First-principles data

When cubic La$_{6}$In$_{2}$C (space group Fm-3m) is calculated with MACE-MPA-0 (machine-learned potential), the volume is 30.2 Å³/atom.